Computed values

compound  case  method  remark  result
t-ZrO2 (101) slab in vacuum (P42/nmc, 6 cation layers)  indexed using lattice parameters 3.6, 3.6 and 5.2 Å, nothing adsorbed, 1 Ba-for-Zr substitution(s) with 1 O vacancy per 45 Å² cell, dopants at the film center  r2SCAN on r2SCAN+rVV10 geometries  not checked against measurements; includes the doped film's leaving its phase  solution energy per barium atom from rock-salt BaO, releasing monoclinic ZrO2 0.579 eV per Ba; size of the change in the vacuum-level discontinuity caused by doping 0.45 eV
unsupported (100) nanosheet comprising 6 cationic layers of orthorhombic Pca21-HfO2  polar c axis, 1×2 surface cell (51 Å²), unpassivated, 1 Ba_Hf + 1 V_O per cell, Ba in the subsurface (second) cation layer  r2SCAN+rVV10  not checked against measurements; includes a lasting rearrangement of the host  solution energy per barium atom from rock-salt BaO, releasing monoclinic HfO2 1.037 eV per Ba; vacuum-level step change ΔΔE_vac (doped minus undoped, dopant side minus opposite side) -0.10 eV